First-principles data

Task: estimate the DFT-r2SCAN result for orthorhombic CaMg<sub>3</sub>O<sub>4</sub> (#44).
Answer: bulk modulus B<sub>0</sub> 120 GPa

Q: What does r2SCAN+rVV10 give for rhombohedral AgAs<sub>3</sub> (#166)?
A: The crystallographic density D<sub>x</sub> is 7.13 g/cm^3, the ΔE vs. competing phases is 183 meV/atom, the atomisation energy per atom is 2.90 eV/atom and the electronic DOS g(E<sub>F</sub>) is 0.42 per eV per atom.

Task: estimate the anisotropic Eliashberg theory in r2SCAN result for tetragonal MoB.
Answer: superconducting transition temperature from anisotropic Eliashberg theory in r2SCAN, including any correction for spin-orbit coupling 0.7 K

Task: estimate the DFT-HSE06 result for orthorhombic CsCuScS<sub>3</sub> (#63).
Answer: theoretical E<sub>g</sub> (direct) 0.66 eV

Task: estimate the DFT-r2SCAN result for monoclinic ScMgNi<sub>2</sub>Ge<sub>2</sub> (#11) (non-spin-polarized).
Answer: crystallographic density D<sub>x</sub> 6.07 g/cm^3, atomisation energy per atom 4.40 eV/atom and electronic DOS g(E<sub>F</sub>) 0.495 per eV per atom

Q: What does isotropic Eliashberg theory in r2SCAN give for hexagonal HfTaAlC (#186)?
A: The superconducting critical temperature T<sub>c</sub> (isotropic Migdal–Eliashberg, r2SCAN) is 0.0 K.

Task: estimate the DFT-HSE06 result for orthorhombic Hg<sub>2</sub>BeTe<sub>3</sub> (#36).
Answer: theoretical band-gap energy 1.21 eV

Task: estimate the linear response in r2SCAN result for Zr<sub>2</sub>InC MAX phase.
Answer: electron-phonon mass enhancement parameter λ 0.18